Calculated properties

HSE06 gives the H interstitial at Si<sub>3</sub>N<sub>4</sub>/polar GaN interfaces (interface 1: amorphous Si<sub>3</sub>N<sub>4</sub> on the (0001) Ga-terminated face of GaN, site 2.7 Å into the Si<sub>3</sub>N<sub>4</sub>, bonded to 1 N at q = +2, to 1 Si at q = -1) (remark: one site in one model; one charge is only metastable; the glass itself may hold the carrier; the defect moves or rebonds away from this site; this method missed its lab check; includes rebonding) a Franck–Condon (vertical) charge transition level, +2 → +1, above the GaN valence band edge of 1.34 eV, a reorganisation energy released in charge state +1 after vertical charge transition from +2 of 1.48 eV and a ΔQ = (Σ m<sub>i</sub> ΔR_i²)^½ between charge states +2 and +1 of 11.6 amu^½ Å.

HSE06 predicts that vacant N site near the boundary between SiO<sub>2</sub> and GaN(1-100) (1.7 Å deep in GaN, measured from interface 1, 4-fold coordinated by Ga) (remark: one site in one model; the defect moves or rebonds away from this site; its rebonding leaves an atom further out short of a bond; this method missed its lab check; includes rebonding) has a Franck–Condon (vertical) charge transition level, +2 → +1, above the GaN valence band edge of 1.64 eV, a reorganisation energy released in charge state +1 after vertical charge transition from +2 of 1.44 eV and a ΔQ = (Σ m<sub>i</sub> ΔR_i²)^½ between charge states +2 and +1 of 6.5 amu^½ Å.